Computed values

Crystal, Symmetry, System, Method, Remark, min. optical phonon freq. at Γ (imag. as negative) [cm-1]
Mo3Ru4Zn, "R-3m, rhombohedral", -, DFT-PBEsol, -, 51.20
BaSCl, "C2/m, monoclinic", -, DFT (LDA), -, 47.88
Mg2AgGaSeO3, "Cm, monoclinic", -, SevenNet-0 (machine-learned potential), -, 66.08
C38H40Cl6N6O2S2, "P-1, triclinic", at 1 gigapascals, r2SCAN+D3(BJ), -, 34.71
Cu2RhAl3, P4/mmm, -, PET-OMAD-S (machine-learned potential), -, 116.5
Ni2AuTe6, P-31m, -, PET-OMat-S (machine-learned potential), -, 46.11
FePtNi, Amm2, -, SevenNet-l3i5 (machine-learned potential), doubtful: it relaxed to a cell whose proportions differ from the given one's by over 8%, 61.02
Fe2Co3Ge, P-3m1, -, MACE-MPA-0 (machine-learned potential), -, 141.2
Bi2RuTiO6, "C2/m, monoclinic", -, MACE-MPA-0 (machine-learned potential), -, -213.8
Rb4HfO4, "I-42m, tetragonal", -, SevenNet-0+D3(BJ) (machine-learned potential), -, 24.08
ScHfFeGe2, "C2/m, monoclinic", -, DFT-PBEsol, -, 72.98
CaLaBiZrO6, "R3, rhombohedral", -, SevenNet-0 (machine-learned potential), -, 92.47